crystal & case & theory & remark & activation energy from the adsorbed state [eV] \\
\hline
α-cristobalite SiO2(101) with 4.9 single silanols per nm² & etch step (*O)3SiF + HCl(g) + H2O(g) → (*O)2SiClF + *OH + H2O(g) (HCl breaking the Si-O back bond, with H2O as the proton's relay), 1.63 nm² cell & rev-vdW-DF2//r2SCAN+rVV10 & r2SCAN+rVV10 missed its lab check on barriers; a higher saddle may lie on the way; a proton is already shared or passed in the adsorbed state & 1.84 \\